C8H4As2 (P21/c), at 3 GPa by rVV10 -> V/N 12.2 Å^3/atom